Calculated properties

crystal & space group & system & functional & remark & lowest thermodynamically stable charge state [e] \\
\hline
tetragonal lead titanate & - & Mn incorporated on the Ti sublattice & r2SCAN with HSE06 band edges & this method missed its lab check & -2 \\
FeSi-type ruthenium monosilicide & P213 & interstitial Au atom & DFT-HSE06 & a lower state may be missing; a further charge may be stable; this method missed its lab check & -1 \\
Al7BN8 & Cm & interstitial K atom, atomically ordered alloy & DFT-HSE06 & a lower state may be missing; the guest may have taken a host atom's site; the carriers may be the host's own; a further charge may be stable; this method missed its lab check & 0.00 \\
rhombohedral lanthanum aluminate & R-3c & Ta incorporated on the Al sublattice & DD-RSH-CAM & a charge may not be stable & -1 \\
ferroelectric lithium tantalate & R3c & interstitial Pt atom & r2SCAN with HSE06 band edges & a lower state may be missing; a further charge may be stable & -2 \\
ordered Ga0.25Al0.75P & P-43m & Pt incorporated on the Ga sublattice, atomically ordered alloy & DD-RSH-CAM & - & -2 \\
Mg3CdTe4 & P-43m & Si on Cd's site, an ordered alloy & r2SCAN+rVV10 with HSE06 band edges & a charge may not be stable & -1 \\
ordered ZnSe0.25S0.75 & P-43m & Sn incorporated on the S sublattice, atomically ordered alloy & DFT-HSE06 & a further charge may be stable; a charge may not be stable & -2 \\